First-principles data

r²SCAN predicts that monoclinic SnGeTeSe [Cm] has a cell volume per atom of 28.4 Å³ per atom.

r2SCAN+rVV10 predicts that cubic MoRuSi (molybdenum ruthenium silicide) [F-43m] has a theoretical electronic band gap of 0.00 eV.

r²SCAN gives PbBrCl [Pnma] a theoretical Eg^dir of 4.02 eV.

r²SCAN predicts that hexagonal Pa-Tc-Rh-Sn compound Pa3Tc2RhSn3 [P-6] has a Fermi velocity vF of 2.15 10⁵ m/s.

AMSET without the carriers' screening of phonons (r2SCAN's bands fitted to HSE06's, with spin-orbit coupling) predicts that Ag2MgGeTe4 [I-4] (temperature: 900, bands: hse06, carriers: electrons, doping: 19) has a fraction of electron scattering due to polar phonons in the pure crystal at 900 K of 81 %, a polar optical phonon scattering rate of electrons in the pure crystal at 900 K of 78.0 per ps and a thermoelectric power from AMSET for 10¹⁹ electrons/cm³ at 900 K of -375 uV/K.

HSE predicts that tetragonal HgIn2GeP4 [I-42m] has a magnetic moment per atom of 0.00 μB/atom.

Boltzmann equation in the hybrid HSE06, with Ta's mass set to 92.9 predicts that TaBO4 [I41/amd] (temperature: 300, mass of: Ta, mass: 92.9) has an orientationally averaged κph at T = 300 K from the BTE with HSE06 force constants and an artificial mass for one element of 49.82 W/m·K, a largest principal value of the HSE06 BTE lattice thermal conductivity tensor at 300 K after mass substitution on one element of 59.30 W/m·K, a smallest principal value of the HSE06 BTE lattice thermal conductivity tensor at 300 K with the mass of one element artificially altered of 45.08 W/m·K, a HSE06 BTE anisotropy factor of κ_lat (max/min over directions) at T = 300 K with the mass of one atomic species changed of 1.32, an average isotopically pure lattice thermal conductivity at 300 K (BTE, HSE06, atomic mass of one element changed) of 50.06 W/m·K and a mean relative phonon linewidth at 300 K (BTE, HSE06, one element's mass changed) of 0.57 %.

r2SCANh predicts that hexagonal SiC [P6_222] has a static relative permittivity of 18.3. As measured, SiC (4H, P63mc) has a static permittivity of 9.7 (300 K).

r²SCAN gives trigonal Sc2PdB3C3Bi [P3] a bulk modulus K of 119 GPa.

r²SCAN predicts that the (10-11) face of rhombohedral Ca3La7Ce3N13 (calcium lanthanum cerium nitride) [R3] has a surface energy of 0.98 J/m².

r2SCAN+rVV10 gives a (0 2 1)-oriented monoclinic Cs2TlAs3P4 surface [Cc] (remark: perhaps lowered by a distortion) a surface energy of 0.25 J/m².

r2SCAN+rVV10 predicts that Tl2SmCl5 [Pnma] has a bulk modulus K of 27 GPa.

r²SCAN gives rhombohedral Sc4Mg9N3 (scandium magnesium nitride) [R-3m] a magnetic moment per atom of 0.00 μB/atom.

r2SCAN+rVV10 predicts that orthorhombic PdO2 (palladium oxide) [Pnnm] (gap: G0W0, wavelength: 248, thickness: 500) has a theoretical Kane energy at the minimum direct band gap of 0.07 eV.

Boltzmann equation in the hybrid HSE06 gives Sr2Bi2O5 [P21/m] an off-diagonal fraction κOD/κL at 300 K from phonon Boltzmann transport at the HSE06 level of 9.86 %, a ratio of κL along the most conductive direction to that along the least conductive at 300 K (Boltzmann transport, HSE06) of 2.20, a LTC in the most thermally resistive direction at 300 K from the phonon Boltzmann equation at the HSE06 level of 1.36 W/m·K, an average phonon broadening relative to mode frequency at 300 K from the BTE with the HSE06 hybrid functional of 3.26 % and a directionally averaged HSE06 κL at 300 K of 2.45 W/m·K.

r2SCAN+rVV10 gives In3AlTi2Se10 [Cm] a shear modulus G of 22 GPa and an E-modulus of 56 GPa.

GGA-PBEsol gives the (211) surface of HfZnGa2 [P4/mmm] a surface energy of 1.54 J/m².

HSE predicts that tetragonal MgAl2SiP4 [I-42m] (temperature: 300) has a lattice thermal conductivity along the c axis at 300 K (BTE, HSE06) of 42.98 W/m·K.

r²SCAN gives rhombohedral BiScO3 (bismuth scandium oxide) [R3c] a crystallographic density Dx of 7.27 g/cm3 and an E_coh of 5.51 eV atom⁻¹.

r2SCAN+U predicts that a (0 0 1)-oriented monoclinic FePO4 surface [P2_1/c] has a surface energy of 0.63 J/m².

r²SCAN gives orthorhombic BeZn8As6 (beryllium zinc arsenide) [Cmm2] a bulk modulus K of 72 GPa.

HSE gives monoclinic NdO(OH) [P2_1] (remark: 4f levels left out) a theoretical Eg^dir of 5.63 eV.

revTPSS gives Ca4Nd2Pb2CO [P4/mmm] a crystallographic density Dx of 6.03 g/cm3 and a Fermi-level density of states of 0.10 per eV per atom.

r²SCAN predicts that tetragonal Si7S4 [I-42m] has a crystallographic density Dx of 2.11 g/cm3, a decomposition energy (negative if stable) of 84 meV per atom and an E_coh of 4.38 eV atom⁻¹.